Q: What does r2SCAN give for an O atom (bonded to 3 In; to 4 In without the defect; 3.25 Å from the defect) at an O vacancy holding two H (charge +2; as one H on metal and a hydroxyl; the missing O was bonded to 4 In; nearest metals In at 2.1 Å, In at 2.2 Å, In at 2.3 Å, In at 2.7 Å and In at 3.6 Å) in amorphous In-Ga-Zn-O (In:Ga:Zn = 4:1:1) (remark: not checked against measurements; a learned potential made the glass; includes a lasting rearrangement of the glass; without the cell's charged background, about 0.2 eV higher per unit of positive charge; with the core hole its sign may differ)?
A: The O 1s binding energy shift in the initial-state approximation, relative to the O mean in the pristine film is -0.38 eV and the O 1s BE shift (initial state only, same atom, defective minus pristine) is 0.15 eV.

Q: What does optB88-vdW//rev-vdW-DF2 give for the reaction Rh(MeCp)* + O* → Rh(cyclo[C(CH2)CHCHCHCH])* + OH* on Rh(211) (remark: this method puts whole depositions too far uphill)?
A: The reaction energy with each species adsorbed separately is -0.43 eV.

Task: estimate the r²SCAN+rVV10//rev-vdW-DF2 result for CH$_{3}$CHC on Al-terminated Al$_{3}$Ta(110) (remark: the same calculation in rev-vdW-DF2 missed its lab check).
Answer: formation energy relative to CH$_{4}$(g) and H$_{2}$(g) 3.35 eV

Q: What does ωB97M-V//r²SCAN+rVV10 give for the reaction Cl* + H* → HCl(g) (recombinative desorption) with one atom from each of two neighbouring top atoms that aren't dimerised (SiH-Cl and SiH-H) on H-terminated Si(001)-(2×1) except at the reaction site (in-plane supercell area 2.36 nm²) (remark: r2SCAN+rVV10 missed its lab check on barriers; a lower path may exist)?
A: The reaction barrier is 2.37 eV and the reverse barrier from the adsorbed products is 1.50 eV.

Q: What does HSE06 give for a Si dangling bond (backed by two Si and one O) with added F near the interface of HfO2/nitrided SiO2 on Si(001) (0.4 Å into the Si from interface 4, the lower (001) face of Si against SiO2) (remark: one site in one model; shallow levels aren't counted; a lower structure may be missing)?
A: The charge state of lowest formation energy over the whole Si band gap is 0.00 e.

Task: estimate the RPBE//rev-vdW-DF2 result for Mo(N(CH$_{3}$)$_{2}$)(NH)* → Mo(NH)* + N(CH$_{3}$)$_{2}$* on the Mo/N-terminated β-Mo$_{2}$N(001) surface.
Answer: activation energy from the adsorbed reactant 1.85 eV

Q: What does B3LYP-D4/C-PCM give for the second transition state in the aqueous cleavage of the Si-H bond of Si(OH)F2-H by HF2⁻ (3 further explicit waters, etchant at 1 mol/L, associative path; at this point: Si-F forms and H transfer)?
A: The distance between the central Si and the leaving H is 1.483 angstrom, the imaginary-mode frequency ν$_{i}$ (magnitude) is 224 cm-1, the interatomic distance r(Si-F) for the developing bond is 2.240 angstrom and the angle θ between the incipient bond and the bond to the leaving group (LG) is 78 deg.

Q: What does TASK on r²SCAN geometries give for ZnO (P63mc) at a doping level of 1.2×10²¹ cm⁻³ (2.78% substitution of Zn by Ge) (without spin-orbit coupling, periodic arrangement of neutral dopant atoms, undoped bulk r2SCAN cell dimensions) (remark: not checked against measurements)?
A: The doped-to-undoped band velocity ratio at the Fermi surface, corrected for supercell band folding is 0.99, the fraction of spectral weight remaining in the unfolded band at the Fermi surface (FS) is 89 %, the Ge band character at E$_{F}$ is 4.9 % and the projected weight of the undoped band on the atom to be replaced, at the Fermi surface is 1.2 %.

Task: estimate the HSE06 on r²SCAN+rVV10 geometries result for an unsupported (011) nanosheet comprising 8 cationic layers of orthorhombic Pca21-ZrO$_{2}$ (polarized along c, with NH$_{2}$⁻ and H⁺ bound to the positive and negative surfaces respectively, each at a coverage of 1 per 38 Å²) (remark: this method missed its lab check; sensitive to the arrangement of H; the k-mesh can miss a band edge).
Answer: IP (bulk VBM, P⁺ surface) 7.78 eV and bulk-referenced ionization potential of the negatively polarized surface 6.78 eV

Task: estimate the RPBE + transition-state theory with a kT/h prefactor result for an S vacancy near the interface of h-BN on monolayer MoS2 (1.5 Å into the monolayer MoS2 from interface 1, total charge 0, reaction: the S vacancy + H2 → 2 H on its cations) (remark: one path at one site in one model; may include a change elsewhere in the stack; not checked against measurements).
Answer: log10 of the forward rate constant (s⁻¹) from the ZPE-corrected barrier at 125 °C 8.8, log10 of the forward rate constant (s⁻¹) from the ZPE-corrected barrier at 400 °C 10.7, log10(k$_{reverse}$ [s⁻¹]) at 125 °C, incl. ZPE 1.8 and log10(k$_{reverse}$ [s⁻¹]) at 400 °C, incl. ZPE 6.6

Q: What does LAK ΔSCF on r²SCAN geometries give for a Si atom (bonded to 2 O at 1.66 to 1.73 Å and 3 Mo at 2.38 to 2.97 Å; 2.0 Å into the amorphous SiO2 from the electrode's outer plane) in a stack of Mo(110)/amorphous SiO$_{2}$/Mo(110) with an excess of 1.8 O atoms nm⁻² (remark: atoms' shifts narrowly missed their lab check; one small model of the interface; the stack has a lower, rebuilt form; the oxide's binding energies are probably too high)?
A: The Fermi-level-referenced Si 2p binding energy (calibrated with one measured line) is 100.89 eV.

Q: What does CCSD(T)//ωB97X-D3(BJ) give for the In(SH)$_{2}$⁻ + SH channel of dissociative attachment to In(SH)$_{3}$ in the gas phase (remark: not checked against measurements)?
A: The thermodynamic energy threshold E$_{thr}$ at 0 K is 0.38 eV.